First-principles data

With r2SCAN on HSE06 geometries, we obtain for Ta on Hf's site in HfO2 (space group Pca21) (charge -1, spin 1, about C1 symmetry, nucleus: Ta with 7 O at 2.12 to 2.31 Å, part of the defect and with the most spin) (remark: transition-metal guests' couplings missed their lab check; the electron may be partly the host's own; the orbital term is left out, and may be large; the isotropic part lacks core polarization; in a test radical the isotropic part was over 25% off the all-electron value) a ¹⁸¹Ta anisotropic hyperfine parameter b (A∥ = a + 2b) of 13.3 MHz.
With transition-state theory on rev-vdW-DF2//r2SCAN+rVV10, we obtain for the reaction Zn-O-H* + Zr(NMe2)4 → Zn-O-Zr(NMe2)3* + HNMe2 (next cycle's ligand exchange; following O-H* + ZnMe2 → O-ZnMe* + CH4 and then O-ZnMe* + H2O → O-Zn(OH)* + CH4; the grafted Zn is bonded to one O and one OH of the surface) on low-cristobalite SiO2(101) carrying 4.9 single (Q³) SiOH groups per 100 Å² (1.63 nm² supercell) (remark: r2SCAN+rVV10 missed its lab check on barriers; a barrierless path may exist; the products lie above the transition state) a log10 of the rate constant (s⁻¹) for reaction from the adsorbed state at 100 °C of 10.8, a log10 of the rate constant (s⁻¹) for reaction from the adsorbed state at 200 °C of 11.2, a log10 of the rate constant (s⁻¹) for reaction from the adsorbed state at 300 °C of 11.5 and a log10 of the rate constant (s⁻¹) for reaction from the adsorbed state at 400 °C of 11.7.
Calculations on the band of the antisymmetric Si-H stretch of SiH3 bonded to Si (2 modes per cell) at the reacting site after the step SiH3CH3(g) → SiH3* + CH3* (at the two atoms of one dimer (bare Si and bare Si)) on otherwise hydrogen-saturated 2×1 silicon (001) surface (cell area 2.4 nm²) with DFT-PBEsol (remark: the product may have lower forms) yield a mean bond distance of the stretching bonds of 1.501 angstrom.
With rev-vdW-DF2, we obtain for the reaction cyclo[CH(O)CHCHCHCH]* → (Cp)* + O* on Rh(100) (remark: this method missed its lab check) an activation energy (E_a) relative to the adsorbed reactant state of 0.69 eV.
With DFT-r2SCAN, we obtain for an O atom (bonded to 3 Ga; 2.49 Å from the defect) at an O vacancy holding two H (charge 0; as two H on metals; the missing O was bonded to 2 Ga and 1 Zn; nearest metals Ga at 1.7 Å, Ga at 2.0 Å, Zn at 2.4 Å, Zn at 3.0 Å and Zn at 3.3 Å) in amorphous oxide of Ga and Zn in the atomic ratio 1:1 (remark: such values missed their lab check; a learned potential made the glass) a C_Q (e²qQ/h) of ¹⁷O of 6.12 MHz and an EFG asymmetry parameter η of 0.20.
With RPBE ΔSCF on r2SCAN+rVV10 geometries, we obtain for a surface W atom (bonded to 10 W, and to Cl and Si of the adsorbate; 0.1 Å above the adsorbate-free surface's top heavy atom) beside intact adsorbed SiH2Cl2 on bare W(110) (coverage 0.88 per nm²) (remark: its lab check passed, but had no case like this; at best metastable, as a reacted form is lower) a BE(W 4f7/2) relative to the Fermi edge with single-line experimental calibration of 31.30 eV and an E_B(W 4f7/2) − E_B(substrate W 4f7/2) of -0.09 eV.
Calculations on substitutional Na on the Al site (NaAl) in alpha-Al2O3 (space group #167) (charge 0, spin 1, about C1 symmetry, nucleus: O with 4 Al at 1.84 to 2.05 Å, 2.77 Å from the atom with the most spin) with DFT-HSE06 yield an integrated p spin density inside the atomic PAW sphere of 0.019 electrons.
Calculations on an O atom (bonded to 1 In and 2 Ga; 3.44 Å from the defect) at an O vacancy holding one H (charge -1; as H on metal; the missing O was bonded to 3 Ga; nearest metals Ga at 1.7 Å, Ga at 1.7 Å, Ga at 1.7 Å, Ga at 3.5 Å and Ga at 3.7 Å) in amorphous 1:4:1 indium-gallium-zinc oxide with HSE06 on r2SCAN geometries (remark: such values missed their lab check; a learned potential made the glass; metals trap two of the electrons, and in HSE06 such forms are almost never as stable as charge +1) yield a C_Q (e²qQ/h) of ¹⁷O of 5.29 MHz.